## Si vacancy containing added H near the interface of HfSiO4 with the (001) face of Si, 3.1 Å deep in Si, interface 1, top HfSiO4/Si(001) interface
hybrid DFT (HSE06) results
remark: one site in one model; its depth differs with its charge
M_tot (spin) for charge state +1: 0.00 Bohr magnetons
shortest bond length of the H atom, to Si, charge state +1: 1.490 Å
atomic charge of H in the intrinsic atomic orbital basis, charge state +1: -0.04 e

## one Cl atom on free-standing graphene with a divacancy whose 4 rim atoms each carry one H, at the transition state for passing through
r2SCAN+rVV10 results
total m_spin: 1 Bohr magnetons

## interstitial O near the Al2O3–In0.5Ga0.5As(001) interface (As-terminated In0.5Ga0.5As), 0.2 Å into the In0.5Ga0.5As from interface 1, the upper As-terminated (001) face of In0.5Ga0.5As against Al2O3, bonded to 1 Al + 1 As at charge +2, bonded to 1 Al + 1 As at charge 0
hybrid DFT (HSE06) results
remark: one site in one model
M_tot (spin) for charge state +1: 1 Bohr magnetons
shortest bond length of the O atom, to Al, charge state +1: 1.728 Å
atomic charge of O in the intrinsic atomic orbital basis, charge state +1: -0.84 e
maximum Hirshfeld spin moment on a single atom (As), charge state +1: 0.56 Bohr magnetons

## Ta_Hf near the a-HfO2/a-SiO2 interface, layer: amorphous HfO2, distance from interface 2: 0.1 Å, bonded atoms: 7 O
hybrid DFT (HSE06) results
remark: one site in one model
M_tot (spin) for charge state -3: 2 Bohr magnetons
shortest bond length of the Ta atom, to O, charge state -3: 2.110 Å
atomic charge of Ta in the intrinsic atomic orbital basis, charge state -3: 1.10 e
maximum Hirshfeld spin moment on a single atom (Ta), charge state -3: 1.44 Bohr magnetons

## Si on Ga's site near the interface of amorphous SiO2 on amorphous InGaZnO4, 0.7 Å into the amorphous InGaZnO4 from interface 2, at a site bonded to 4 O
hybrid DFT (HSE06) results
remark: one site in one model
M_tot (spin) for charge state +1: 0.00 Bohr magnetons
shortest bond length of the Si atom, to O, charge state +1: 1.612 Å
atomic charge of Si in the intrinsic atomic orbital basis, charge state +1: 1.76 e

## F on Se's site in free-standing monolayer SnSe (puckered)
hybrid DFT (HSE06) results
remark: such sites, shapes and spins missed their lab check
total spin magnetization for charge state +1: 0.0 Bohr magnetons
nearest-neighbor distance of the F atom (to Sn) in the +1 charge state: 2.14 Å
Bader net charge on fluorine in charge state +1: -0.83 e
total spin magnetization for charge state 0: 1 Bohr magnetons
nearest-neighbor distance of the F atom (to Sn) in the 0 charge state: 2.14 Å
Bader net charge on fluorine in charge state 0: -0.84 e

## N_O near the a-Al2O3/a-InGa3Zn2O8 interface, 0.2 Å from interface 1 in a-InGa3Zn2O8, coordinated by 1 Al, 1 Ga and 1 Zn
hybrid DFT (HSE06) results
remark: one site in one model
M_tot (spin) for charge state +2: 1 Bohr magnetons
shortest bond length of the N atom, to O, charge state +2: 1.327 Å
atomic charge of N in the intrinsic atomic orbital basis, charge state +2: -0.38 e
maximum Hirshfeld spin moment on a single atom (N), charge state +2: 0.58 Bohr magnetons

## B on Si's site with added H near the interface of Si3N4 on Si(001), 0.7 Å into the Si from interface 1
hybrid DFT (HSE06) results
remark: one site in one model
M_tot (spin) for charge state -1: 1 Bohr magnetons
maximum Hirshfeld spin moment on a single atom (Si), charge state -1: 0.49 Bohr magnetons

## oxygen vacancy near the interface of silicon (001) with Si2N2O, layer: amorphous Si2N2O, distance from interface 1: 1.9 Å, bonded atoms: 2 Si
hybrid DFT (HSE06) results
remark: one site in one model
M_tot (spin) for charge state +1: 1 Bohr magnetons
shortest distance between Si atoms on opposite sides of the vacancy, charge state +1: 4.06 Å
maximum Hirshfeld spin moment on a single atom (Si), charge state +1: 0.58 Bohr magnetons

## interstitial H near the interface of GeO2 on Ge(111), 2.2 Å into the amorphous GeO2 from interface 1, bonded to 1 O at charge +1, bonded to 1 O at charge -1
hybrid DFT (HSE06) results
remark: one site in one model; the H stays a proton, with its electrons on the stack's own atoms
M_tot (spin) for charge state 0: 1 Bohr magnetons
shortest bond length of the H atom, to O, charge state 0: 0.993 Å
atomic charge of H in the intrinsic atomic orbital basis, charge state 0: 0.39 e
maximum Hirshfeld spin moment on a single atom (Ge), charge state 0: 0.27 Bohr magnetons

## extra O atom at an interstitial site near the amorphous La2O3/amorphous SiO2 interface, in amorphous La2O3, 4.4 Å from interface 1, coordinated by 2 La and 1 Si in charge state +2 and by 2 La and 1 Si in charge state -2
hybrid DFT (HSE06) results
remark: one site in one model; the defect moves or rebonds away from this site
M_tot (spin) for charge state 0: 0.00 Bohr magnetons
shortest bond length of the O atom, to Si, charge state 0: 1.612 Å
atomic charge of O in the intrinsic atomic orbital basis, charge state 0: -0.85 e

## one Cl atom on free-standing monolayer 1H-MoS2 with one S vacancy in the upper face, where it lands from below
rev-vdW-DF2 on r2SCAN+rVV10 geometries results
total m_spin: 1 Bohr magnetons

## V_N–2F complex near the interface of Si3N4 on the polar GaN faces, amorphous Si3N4 on GaN(0001) (Ga face), interface no. 1, 1.2 Å from the interface into the Si3N4
hybrid DFT (HSE06) results
remark: one site in one model
M_tot (spin) for charge state +1: 0.00 Bohr magnetons

## N on O's site near the interface of amorphous HfO2 on amorphous In3GaZn2O8, 0.5 Å into the amorphous In3GaZn2O8 from interface 1, at a site bonded to 1 Ga + 1 Hf + 1 Zn
hybrid DFT (HSE06) results
remark: one site in one model
M_tot (spin) for charge state +2: 1 Bohr magnetons
shortest bond length of the N atom, to O, charge state +2: 1.302 Å
atomic charge of N in the intrinsic atomic orbital basis, charge state +2: -0.49 e
maximum Hirshfeld spin moment on a single atom (N), charge state +2: 0.45 Bohr magnetons

## silicon vacancy (V_Si) near the interface of SiO2 with (110)-oriented Si0.75Ge0.25 coherently strained to silicon, in the Si0.75Ge0.25, 0.8 Å away from interface 1, site bonded to 1 oxygen and 3 silicon atoms
hybrid DFT (HSE06) results
remark: one site in one model
M_tot (spin) for charge state -1: 1 Bohr magnetons
shortest O-Si distance across the vacancy in charge state -1: 1.64 Å
maximum Hirshfeld spin moment on a single atom (Si), charge state -1: 0.53 Bohr magnetons

## extra O atom at an interstitial site near the amorphous Al2O3/amorphous SiO2 interface, 0.3 Å into the amorphous SiO2 from interface 2, bonded to 1 Al + 1 O + 1 Si at charge 0, bonded to 3 Al at charge -2
hybrid DFT (HSE06) results
remark: one site in one model; its depth differs with its charge
M_tot (spin) for charge state -1: 1 Bohr magnetons
shortest bond length of the O atom, to Al, charge state -1: 1.831 Å
atomic charge of O in the intrinsic atomic orbital basis, charge state -1: -0.67 e
maximum Hirshfeld spin moment on a single atom (O), charge state -1: 0.47 Bohr magnetons

## O vacancy with added H near the interface of nitrided SiO2 on the polar faces of 4H-SiC, 0.6 Å into the amorphous SiO2 from interface 2, the C face, (000-1), of 4H-SiC against nitrided SiO2
hybrid DFT (HSE06) results
remark: one site in one model
M_tot (spin) for charge state 0: 1 Bohr magnetons
shortest bond length of the H atom, to C, charge state 0: 1.096 Å
atomic charge of H in the intrinsic atomic orbital basis, charge state 0: 0.21 e
maximum Hirshfeld spin moment on a single atom (Si), charge state 0: 0.65 Bohr magnetons

## (V_N + F) near the interface of GaN(0001) with overlying Al2O3, 0.9 Å into the GaN from its (000-1) nitrogen-face interface with Al2O3 (interface 2)
hybrid DFT (HSE06) results
remark: one site in one model
M_tot (spin) for charge state 0: 0.00 Bohr magnetons
shortest bond length of the F atom, to Al, charge state 0: 1.799 Å
atomic charge of F in the intrinsic atomic orbital basis, charge state 0: -0.48 e

## a regular Si-Si bond with added H and OH near the interface of SiO2 on Si(001) (model 3), 1.6 Å into the Si from interface 1
hybrid DFT (HSE06) results
remark: one site in one model; its rebonding leaves an atom further out short of a bond; its depth differs with its charge
M_tot (spin) for charge state +1: 1 Bohr magnetons
maximum Hirshfeld spin moment on a single atom (Si), charge state +1: 0.54 Bohr magnetons

## V_O–S complex near the a-HfO2/a-InGa3Zn2O8 interface, d_int = 0.2 Å (in a-HfO2, from interface #1)
hybrid DFT (HSE06) results
remark: one site in one model; the passivant doesn't stay bonded at the defect
M_tot (spin) for charge state +5: 1 Bohr magnetons
shortest bond length of the S atom, to O, charge state +5: 1.510 Å
atomic charge of S in the intrinsic atomic orbital basis, charge state +5: 1.20 e
maximum Hirshfeld spin moment on a single atom (S), charge state +5: 0.53 Bohr magnetons

## an O vacancy with added H near the interface of orthorhombic Hf0.5Zr0.5O2(100) on amorphous Al2O3, 0.0 Å into the amorphous Al2O3 from interface 1
hybrid DFT (HSE06) results
remark: one site in one model; the passivant doesn't stay bonded at the defect; its depth differs with its charge
M_tot (spin) for charge state +3: 0.00 Bohr magnetons
shortest bond length of the H atom, to O, charge state +3: 0.985 Å
atomic charge of H in the intrinsic atomic orbital basis, charge state +3: 0.38 e

## a Ge vacancy near the interface of SiO2 on relaxed Si0.25Ge0.75(001), 3.3 Å into the Si0.25Ge0.75 from interface 2, at a site bonded to 3 Ge + 1 Si
hybrid DFT (HSE06) results
remark: one site in one model
M_tot (spin) for charge state -2: 0.00 Bohr magnetons
shortest distance between Ge atoms on opposite sides of the vacancy, charge state -2: 2.74 Å

## germanium vacancy near the interface of HfO2/SiO2 on Si0.75Ge0.25(001) coherently strained to Si, 1.7 Å toward the Si0.75Ge0.25 interior from interface 4, at the lower (001) face of Si0.75Ge0.25 against SiO2, 4 Si neighbour shell
hybrid DFT (HSE06) results
remark: one site in one model; the defect moves or rebonds away from this site
M_tot (spin) for charge state 0: 0.00 Bohr magnetons
shortest distance between Si atoms on opposite sides of the vacancy, charge state 0: 2.37 Å

## an O vacancy near the interface of monoclinic ZrO2(001) on amorphous SiO2, 3.5 Å into the amorphous SiO2 from interface 2, at a site bonded to 2 Si
hybrid DFT (HSE06) results
remark: one site in one model
M_tot (spin) for charge state +2: 0.00 Bohr magnetons
shortest distance between Si atoms on opposite sides of the vacancy, charge state +2: 4.49 Å

## N_O near the a-HfO2/a-InGaZn4O7 interface, layer: amorphous HfO2, distance from interface 2: 5.5 Å, bonded atoms: 4 Hf
hybrid DFT (HSE06) results
remark: one site in one model
M_tot (spin) for charge state +2: 1 Bohr magnetons
shortest bond length of the N atom, to O, charge state +2: 1.353 Å
atomic charge of N in the intrinsic atomic orbital basis, charge state +2: -0.37 e
maximum Hirshfeld spin moment on a single atom (N), charge state +2: 0.63 Bohr magnetons

## V_O–S complex near the a-HfO2/a-Al2O3 interface, d_int = 0.1 Å (in a-Al2O3, from interface #1)
hybrid DFT (HSE06) results
remark: one site in one model; the passivant doesn't stay bonded at the defect; its depth differs with its charge
M_tot (spin) for charge state +4: 0.00 Bohr magnetons
shortest bond length of the S atom, to O, charge state +4: 1.559 Å
atomic charge of S in the intrinsic atomic orbital basis, charge state +4: 0.92 e